intermetallic ZrVAu [P4/nmm], at 2.5 GPa | HSEsol | calculated band gap: 0.0 eV
intermetallic TaW2Mo [Pm] | PET-OMAD-S (machine-learned potential) | Hill-averaged shear modulus G_H: 93.80 GPa | aggregate Young's modulus Y (VRH): 250.9 GPa | ν_H: 0.338 | polycrystalline longitudinal sound velocity: 4.785 km/s | transverse elastic wave velocity in the polycrystal: 2.370 km/s | Debye temperature derived from elastic moduli: 314.1 K
lithium iron zirconium oxide LiFeZr2O6 [R3] | DFT-PBEsol | formation enthalpy: -2.6 eV atom⁻¹
intermetallic LaCdZnAl2 [I-4m2] | DFT-PBEsol | frequency of the lowest Γ-point optical mode (negative values denote imaginary frequencies): 76.89 1/cm | ρ_ab (phonon-limited, 300 K): 13.68 micro-ohm cm | phonon-induced electrical resistivity in the c direction at 300 K: 18.30 micro-ohm cm | electron-phonon coupling strength λ: 0.248 | mean free path l_e of conduction electrons at 300 K: 13.78 nm
Na2SiTeO6 [R3] | r²SCAN+D3(BJ) | formation enthalpy: -2.0 eV atom⁻¹
intermetallic IrCuSn4 [P4/mmm] | DFT-r2SCAN | density of states N(E) averaged over approximately E_F ± 0.2 eV: 0.337 states/eV per atom | Drude ħω_p (rms average over x, y and z): 5.201 eV | ab-plane unscreened plasma frequency: 4.857 eV | (ρλ)_avg over directions: 16.06 10⁻¹⁶ Ω m² | basal-plane ρλ: 18.54 10⁻¹⁶ Ω m² | bulk resistivity × MFP, c direction: 12.67 10⁻¹⁶ Ω m²
barium platinum arsenide BaPt2As [I-42d], at 1.5 GPa | LAK | volume per atom: 28 Å3/atom
Hf4C2SbP [P-6m2] | DFT-PBEsol | bulk modulus B: 170 GPa
pyrite-type GeN2 | DFT-HSE06 | calculated E_g^dir: 4.372 eV
Bi2N [R-3m] | r²SCAN+D3(BJ) | formation enthalpy: 0.7 eV atom⁻¹
ZnHgTeSe [Cm] | DFT-PBEsol | Hill-averaged shear modulus G_H: 18.73 GPa | aggregate Young's modulus Y (VRH): 50.03 GPa | ν_H: 0.336 | polycrystalline longitudinal sound velocity: 3.288 km/s | transverse elastic wave velocity in the polycrystal: 1.636 km/s | Debye temperature derived from elastic moduli: 179.9 K
hafnium zinc gallium carbide Hf4ZnGaC2 [P-6m2] | rVV10 | volume per atom: 17 Å3/atom
intermetallic LuNi4Au [F-43m], on the lattice of HfNi4Au | DFT-PBEsol (remark: without LO-TO splitting) | highest phonon wavenumber at q = 0 (without LO–TO splitting): 371 1/cm
intermetallic Mo2Ru4IrAl [R-3m] | MACE-MPA-0 (machine-learned potential) | Hill-averaged shear modulus G_H: 112.2 GPa | aggregate Young's modulus Y (VRH): 301.1 GPa | elastic modulus C11: 532.2 GPa | elastic modulus C12: 289.0 GPa | elastic modulus C13: 177.9 GPa | elastic modulus C33: 521.1 GPa
indium aluminum nitride InAlN2 [R3m] | evGW0@r²SCAN | calculated band gap: 1.9 eV [experiment: Al0.5In0.5N (alloy, wurtzite, P63mc): optical gap = 2.56 eV (film, sputtered on sapphire, degenerate n-type 10^20-10^21 cm-3, Burstein-Moss shifted)]
YBiO2Se [Cmcm] | mBEEF | directionally averaged hole effective mass (harmonic mean): 0.645 mₑ | mixing energy relative to Bi2O2Se and Y2O2Se in the I4/mmm structure: 9.976 meV atom⁻¹